DFT results

tetragonal tungsten(V) oxytrichloride (P4$_2$/mnm) was studied in r2SCAN+U+rVV10 shifted to the HSE06 gap, where its calculated absorption threshold measured from the band-gap energy equals 0.67 eV, its threshold energy for direct absorption of 10 per micrometer equals 2.82 eV, its direct absorption coefficient at 589 nm equals 0.56 per μm and its ideal PCE at 0.5 μm absorber thickness (direct transitions only) equals 9.7 %.
Within r2SCAN+rVV10 shifted to the HSE06 gap, tetragonal BiMnRb (P4/nmm) is found to have a calculated absorption threshold measured from the band-gap energy of 0.09 eV, a threshold energy for direct absorption of 10 per micrometer of 2.01 eV, a direct absorption coefficient at 589 nm of 17 per μm and an ideal PCE at 0.5 μm absorber thickness (direct transitions only) of 29.4 %.
Within r2SCAN+rVV10 shifted to the HSE06 gap, triclinic ScCuCsBr$_6$ (P1) is found to have a calculated absorption threshold measured from the band-gap energy of 0.16 eV, a threshold energy for direct absorption of 10 per micrometer of 2.14 eV, a direct absorption coefficient at 589 nm of 4.9 per μm and an ideal PCE at 0.5 μm absorber thickness (direct transitions only) of 19.6 %.
Cs2SrThSe4 (P2/m) was studied in r2SCAN+rVV10 shifted to the HSE06 gap, where its calculated absorption threshold measured from the band-gap energy equals 0.66 eV, its threshold energy for direct absorption of 10 per micrometer equals 3.56 eV, its direct absorption coefficient at 589 nm equals 0.00 per μm and its ideal PCE at 0.5 μm absorber thickness (direct transitions only) equals 3.0 %.
Within r2SCAN shifted to the HSE06 gap, monoclinic V$_2$PaTl$_3$S$_6$ (C2/m) is found to have a calculated absorption threshold measured from the band-gap energy of 0.18 eV, a threshold energy for direct absorption of 10 per micrometer of 1.79 eV, a direct absorption coefficient at 589 nm of 15 per μm and an ideal PCE at 0.5 μm absorber thickness (direct transitions only) of 28.0 %.
C2H6TeSBr4 (P-1) was studied in r2SCAN+rVV10 shifted to the HSE06 gap, where its calculated absorption threshold measured from the band-gap energy equals 0.09 eV, its threshold energy for direct absorption of 10 per micrometer equals 2.86 eV, its direct absorption coefficient at 589 nm equals 0.00 per μm and its ideal PCE at 0.5 μm absorber thickness (direct transitions only) equals 8.8 %.
Within r2SCAN shifted to the HSE06 gap, orthorhombic AgSbOS (Pbcm) is found to have a calculated absorption threshold measured from the band-gap energy of 0.15 eV, a threshold energy for direct absorption of 10 per micrometer of 2.60 eV, a direct absorption coefficient at 589 nm of 0.00 per μm and an ideal PCE at 0.5 μm absorber thickness (direct transitions only) of 14.2 %.
Within r2SCAN shifted to the HSE06 gap, Na3NiCr3S8 (R-3m) is found to have a calculated absorption threshold measured from the band-gap energy of 0.31 eV, a threshold energy for direct absorption of 10 per micrometer of 1.62 eV, a direct absorption coefficient at 589 nm of 17 per μm and an ideal PCE at 0.5 μm absorber thickness (direct transitions only) of 22.9 %.
HfZrSe6 (Pm) was studied in r2SCAN+rVV10 shifted to the HSE06 gap, where its calculated absorption threshold measured from the band-gap energy equals 0.60 eV, its threshold energy for direct absorption of 10 per micrometer equals 2.15 eV, its direct absorption coefficient at 589 nm equals 8.4 per μm and its ideal PCE at 0.5 μm absorber thickness (direct transitions only) equals 16.6 %.
Within r2SCAN+rVV10 shifted to the HSE06 gap, orthorhombic PaIn$_2$SrCl$_8$ (Pmmm) is found to have a calculated absorption threshold measured from the band-gap energy of 0.64 eV, a threshold energy for direct absorption of 10 per micrometer of 4.01 eV, a direct absorption coefficient at 589 nm of 0.00 per μm and an ideal PCE at 0.5 μm absorber thickness (direct transitions only) of 2.2 %.
orthorhombic ScSe$_2$H (Pmn2$_1$) was studied in r2SCAN+rVV10 shifted to the HSE06 gap, where its calculated absorption threshold measured from the band-gap energy equals 0.77 eV, its threshold energy for direct absorption of 10 per micrometer equals 2.79 eV, its direct absorption coefficient at 589 nm equals 0.00 per μm and its ideal PCE at 0.5 μm absorber thickness (direct transitions only) equals 9.3 %.
Within r2SCAN+U shifted to the HSE06 gap, monoclinic MnSO$_4$F (C2/c) is found to have a calculated absorption threshold measured from the band-gap energy of 0.92 eV, a threshold energy for direct absorption of 10 per micrometer of 3.06 eV, a direct absorption coefficient at 589 nm of 0.028 per μm and an ideal PCE at 0.5 μm absorber thickness (direct transitions only) of 6.2 %.
Na2YScTe4 (P2/m) was studied in r2SCAN shifted to the HSE06 gap + SOC, where its calculated absorption threshold measured from the band-gap energy equals 0.67 eV, its threshold energy for direct absorption of 10 per micrometer equals 2.38 eV, its direct absorption coefficient at 589 nm equals 3.2 per μm and its ideal PCE at 0.5 μm absorber thickness (direct transitions only) equals 16.7 %.
rhombohedral Bi$_3$CeTl$_3$S$_8$ (R$\bar{3}$m) was studied in r2SCAN shifted to the HSE06 gap + SOC, where its calculated absorption threshold measured from the band-gap energy equals 0.39 eV, its threshold energy for direct absorption of 10 per micrometer equals 2.12 eV, its direct absorption coefficient at 589 nm equals 9.6 per μm and its ideal PCE at 0.5 μm absorber thickness (direct transitions only) equals 23.2 %.
Within r2SCAN+rVV10 shifted to the HSE06 gap, monoclinic DyPmNa$_2$Te$_4$ (P2/m) (remark: 4f levels left out) is found to have a calculated absorption threshold measured from the band-gap energy of 1.01 eV, a threshold energy for direct absorption of 10 per micrometer of 2.81 eV, a direct absorption coefficient at 589 nm of 0.099 per μm and an ideal PCE at 0.5 μm absorber thickness (direct transitions only) of 7.6 %.
Within r2SCAN+rVV10 shifted to the HSE06 gap, orthorhombic Nb$_4$InTe$_8$ (Imm2) is found to have a calculated absorption threshold measured from the band-gap energy of 0.04 eV, a threshold energy for direct absorption of 10 per micrometer of 1.13 eV, a direct absorption coefficient at 589 nm of 16 per μm and an ideal PCE at 0.5 μm absorber thickness (direct transitions only) of 18.2 %.
Within r2SCAN shifted to the HSE06 gap, monoclinic InLi$_2$SbS$_4$ (P2/m) is found to have a calculated absorption threshold measured from the band-gap energy of 0.87 eV, a threshold energy for direct absorption of 10 per micrometer of 2.53 eV, a direct absorption coefficient at 589 nm of 0.00 per μm and an ideal PCE at 0.5 μm absorber thickness (direct transitions only) of 10.1 %.
hexagonal BiCaNa (P$\bar{6}$2m) was studied in r2SCAN shifted to the HSE06 gap + SOC, where its calculated absorption threshold measured from the band-gap energy equals 0.25 eV, its threshold energy for direct absorption of 10 per micrometer equals 1.63 eV, its direct absorption coefficient at 589 nm equals 26 per μm and its ideal PCE at 0.5 μm absorber thickness (direct transitions only) equals 6.2 %.
monoclinic C$_6$H$_5$BrN$_2$ (P2$_1$/c) was studied in r2SCAN+rVV10 shifted to the HSE06 gap, where its calculated absorption threshold measured from the band-gap energy equals 0.05 eV, its threshold energy for direct absorption of 10 per micrometer equals 2.99 eV, its direct absorption coefficient at 589 nm equals 0.00 per μm and its ideal PCE at 0.5 μm absorber thickness (direct transitions only) equals 7.9 %.
orthorhombic Cr$_2$Ni$_3$O$_8$ (C222$_1$) was studied in r2SCAN+U shifted to the HSE06 gap, where its calculated absorption threshold measured from the band-gap energy equals 0.21 eV, its threshold energy for direct absorption of 10 per micrometer equals 1.98 eV, its direct absorption coefficient at 589 nm equals 14 per μm and its ideal PCE at 0.5 μm absorber thickness (direct transitions only) equals 17.9 %.
tetragonal NaRb$_2$OBr (P4/mmm) was studied in r2SCAN+rVV10 shifted to the HSE06 gap, where its calculated absorption threshold measured from the band-gap energy equals 0.05 eV, its threshold energy for direct absorption of 10 per micrometer equals 4.98 eV, its direct absorption coefficient at 589 nm equals 0.00 per μm and its ideal PCE at 0.5 μm absorber thickness (direct transitions only) equals 15.2 %.
Within r2SCAN+rVV10 shifted to the HSE06 gap, rhombohedral Sn$_2$TlLiBr$_6$ (R3) is found to have a calculated absorption threshold measured from the band-gap energy of 0.12 eV, a threshold energy for direct absorption of 10 per micrometer of 3.16 eV, a direct absorption coefficient at 589 nm of 0.00 per μm and an ideal PCE at 0.5 μm absorber thickness (direct transitions only) of 12.8 %.
rhombohedral Ru$_3$HfBa$_4$O$_{12}$ (R$\bar{3}$m) was studied in r2SCAN shifted to the HSE06 gap, where its calculated absorption threshold measured from the band-gap energy equals 0.07 eV, its threshold energy for direct absorption of 10 per micrometer equals 1.48 eV, its direct absorption coefficient at 589 nm equals 6.6 per μm and its ideal PCE at 0.5 μm absorber thickness (direct transitions only) equals 31.0 %.
Within r2SCAN shifted to the HSE06 gap, RbPaVO5 (C2/c) is found to have a calculated absorption threshold measured from the band-gap energy of 0.12 eV, a threshold energy for direct absorption of 10 per micrometer of 2.42 eV, a direct absorption coefficient at 589 nm of 0.00 per μm and an ideal PCE at 0.5 μm absorber thickness (direct transitions only) of 14.4 %.
Within r2SCAN+rVV10 shifted to the HSE06 gap, orthorhombic PtRb$_2$S$_2$ (Cmc2$_1$) is found to have a calculated absorption threshold measured from the band-gap energy of 0.63 eV, a threshold energy for direct absorption of 10 per micrometer of 3.64 eV, a direct absorption coefficient at 589 nm of 0.00 per μm and an ideal PCE at 0.5 μm absorber thickness (direct transitions only) of 3.3 %.
Within r2SCAN+rVV10 shifted to the HSE06 gap, monoclinic ScBaSe$_3$ (C2/m) is found to have a calculated absorption threshold measured from the band-gap energy of 0.35 eV, a threshold energy for direct absorption of 10 per micrometer of 2.75 eV, a direct absorption coefficient at 589 nm of 0.00 per μm and an ideal PCE at 0.5 μm absorber thickness (direct transitions only) of 8.5 %.
monoclinic AgPSe$_4$ (C2/c) was studied in r2SCAN+rVV10 shifted to the HSE06 gap, where its calculated absorption threshold measured from the band-gap energy equals 0.57 eV, its threshold energy for direct absorption of 10 per micrometer equals 2.53 eV, its direct absorption coefficient at 589 nm equals 3.3 per μm and its ideal PCE at 0.5 μm absorber thickness (direct transitions only) equals 20.7 %.
Within r2SCAN+rVV10 shifted to the HSE06 gap, monoclinic PaTlLiSe$_3$ (P2$_1$/m) is found to have a calculated absorption threshold measured from the band-gap energy of 0.12 eV, a threshold energy for direct absorption of 10 per micrometer of 4.32 eV, a direct absorption coefficient at 589 nm of 0.00 per μm and an ideal PCE at 0.5 μm absorber thickness (direct transitions only) of 13.1 %.
monoclinic NiAg$_2$F$_8$ (P2$_1$/c) was studied in r2SCAN+U shifted to the HSE06 gap, where its calculated absorption threshold measured from the band-gap energy equals 0.01 eV, its threshold energy for direct absorption of 10 per micrometer equals 2.65 eV, its direct absorption coefficient at 589 nm equals 0.00 per μm and its ideal PCE at 0.5 μm absorber thickness (direct transitions only) equals 15.8 %.
Within r2SCAN+rVV10 shifted to the HSE06 gap, triclinic ZrCu$_2$AgCl$_8$ (P$\bar{1}$) is found to have a calculated absorption threshold measured from the band-gap energy of 0.00 eV, a threshold energy for direct absorption of 10 per micrometer of 1.11 eV, a direct absorption coefficient at 589 nm of 1.2 per μm and an ideal PCE at 0.5 μm absorber thickness (direct transitions only) of 27.2 %.
rhombohedral EuC$_2$O$_2$N$_2$ (R3c) was studied in r2SCAN shifted to the HSE06 gap, where its calculated absorption threshold measured from the band-gap energy equals 0.00 eV, its threshold energy for direct absorption of 10 per micrometer equals 2.23 eV, its direct absorption coefficient at 589 nm equals 0.00 per μm and its ideal PCE at 0.5 μm absorber thickness (direct transitions only) equals 19.2 %.
Cs2Rb2RhO4 (C2/m) was studied in r2SCAN shifted to the HSE06 gap, where its calculated absorption threshold measured from the band-gap energy equals 0.08 eV, its threshold energy for direct absorption of 10 per micrometer equals 3.31 eV, its direct absorption coefficient at 589 nm equals 0.00 per μm and its ideal PCE at 0.5 μm absorber thickness (direct transitions only) equals 9.2 %.